[HSE12] W₅Co [Cmmm, orthorhombic]: DOS near E_F (about ±0.2 eV) = 0.320 states/eV per atom, near-E_F spin polarization = 24.53 %, highest spin magnetic moment among all atomic sites = 2.125 Bohr magnetons
[GGA-PBEsol] ZnSi₅ [Cmmm, orthorhombic]: DOS near E_F (about ±0.2 eV) = 0.401 states/eV per atom
[LDA (VWN)] Nb₂V₃Mo [R3̄m, rhombohedral], -1% biaxial strain in the (0001) plane (remark: doubtful: the average over energy may be far from the value at the Fermi level itself, and can even change the other way): DOS near E_F (about ±0.2 eV) = 0.827 states/eV per atom
[HSE] In₃Cu₂Co₂Sb₃ [P3m1, trigonal]: DOS near E_F (about ±0.2 eV) = 0.341 states/eV per atom
[r²SCAN] PtCoAl [P6₃/mmc, hexagonal]: DOS near E_F (about ±0.2 eV) = 0.527 states/eV per atom, near-E_F spin polarization = -54.22 %, highest spin magnetic moment among all atomic sites = 1.389 Bohr magnetons
[WC] SrRhIrGe2 [I-4m2], +1.5% biaxial strain in the (110) plane: DOS near E_F (about ±0.2 eV) = 0.279 states/eV per atom
[MS0] Pt₄Ni₂Pd₃ [Immm, orthorhombic]: DOS near E_F (about ±0.2 eV) = 0.864 states/eV per atom, near-E_F spin polarization = -13.49 %, highest spin magnetic moment among all atomic sites = 1.296 Bohr magnetons
[rMS-RPBEl] cubic perovskite BaNbO3 [Pm-3m], +2% biaxial strain in the (110) plane, other dimensions held: DOS near E_F (about ±0.2 eV) = 0.272 states/eV per atom, strain energy E_s = 12.03 meV per atom, average of the two in-plane principal stresses (tension taken as positive) = 7.030 GPa
[r2SCAN+rVV10] Ir3Se4 [R-3m]: DOS near E_F (about ±0.2 eV) = 0.724 states/eV per atom
[r²SCAN] Nb₂CoCu [I4/mmm, tetragonal], -1.5% uniaxial strain along [110]: DOS near E_F (about ±0.2 eV) = 0.826 states/eV per atom, strain energy E_s = 2.818 meV per atom, axial stress under uniaxial loading (tensile positive) = -4.260 GPa
[GGA-PBEsol] Pd5Al3 [Cmmm]: DOS near E_F (about ±0.2 eV) = 0.344 states/eV per atom
[LDA] VTa₈ [I4/mmm, tetragonal]: DOS near E_F (about ±0.2 eV) = 1.355 states/eV per atom
[HSE] Mg₂NiAl [P6₃/mmc, hexagonal], +1.5% uniaxial strain along [1-100], other dimensions held: DOS near E_F (about ±0.2 eV) = 0.268 states/eV per atom, strain energy E_s = 1.411 meV per atom, axial stress under uniaxial loading (tensile positive) = 1.985 GPa
[r2SCAN+D3(BJ)] NbSn₂S₆ [C2/m, monoclinic], +3% uniaxial strain along [001]: DOS near E_F (about ±0.2 eV) = 0.196 states/eV per atom, strain energy E_s = 1.742 meV per atom, axial stress under uniaxial loading (tensile positive) = 0.903 GPa
[LDA] IrNi₅ [P6̄2m, hexagonal], +1.5% biaxial strain in the (0001) plane: DOS near E_F (about ±0.2 eV) = 1.712 states/eV per atom, near-E_F spin polarization = -46.42 %, highest spin magnetic moment among all atomic sites = 0.675 Bohr magnetons, E_MCA (positive: easy axis, negative: easy plane) = 0.506 meV per atom, E_MCA/V (easy axis positive) = 7.377 MJ/m³, orbital moment of the most magnetic element = 0.016 Bohr magnetons
[r²SCAN] Mg₂CoSn [P6₃/mmc, hexagonal]: DOS near E_F (about ±0.2 eV) = 0.553 states/eV per atom
[r²SCAN] NiFe₂Se₄ [C2/m, monoclinic], -1.5% biaxial strain in the (001) plane: DOS near E_F (about ±0.2 eV) = 0.555 states/eV per atom, near-E_F spin polarization = 4.65 %, highest spin magnetic moment among all atomic sites = 2.846 Bohr magnetons, strain energy E_s = 3.061 meV per atom, average of the two in-plane principal stresses (tension taken as positive) = -1.652 GPa
[HSE12s] MgNi₂B₂ [I4/mmm, tetragonal]: DOS near E_F (about ±0.2 eV) = 0.403 states/eV per atom, G_VRH = 82.03 GPa, polycrystalline Young's modulus (Hill) = 215.8 GPa, c11 = 256.4 GPa, c12 = 163.8 GPa, c13 = 153.7 GPa
[GGA-PBEsol] FeB [Pnma], no spin: DOS near E_F (about ±0.2 eV) = 1.306 states/eV per atom, energy difference E − E(FM start) = 92.03 meV per Fe atom
[r²SCAN] Pd₇Cd [Fm3̄m, cubic], -1.2% biaxial strain in the (110) plane: DOS near E_F (about ±0.2 eV) = 1.327 states/eV per atom, strain energy E_s = 3.200 meV per atom, average of the two in-plane principal stresses (tension taken as positive) = -2.812 GPa
[SCAN] Hf2CSe [P63/mmc], +2.4% biaxial strain in the (0001) plane, other dimensions held: DOS near E_F (about ±0.2 eV) = 0.172 states/eV per atom, strain energy E_s = 22.23 meV per atom, average of the two in-plane principal stresses (tension taken as positive) = 9.001 GPa
[WC] LaZn₂GeC [Cmcm, orthorhombic], +0.8% biaxial strain in the (001) plane: DOS near E_F (about ±0.2 eV) = 0.417 states/eV per atom
[LDA] BaCaRh4In2 [P2/m]: DOS near E_F (about ±0.2 eV) = 0.767 states/eV per atom
[LDA] LiO₂ [Pnnm, orthorhombic]: DOS near E_F (about ±0.2 eV) = 0.511 states/eV per atom